Simulation summary

TM predicts that Au$_2$Li$_2$SSe (space group Amm2) (superlattice period 1 + 1) has an electron effective mass of 0.44 electron masses.

PBEsol gives Ag$_2$AlO$_4$Sc (space group P2/c) (superlattice period 2 + 2) a bulk modulus of 150 GPa.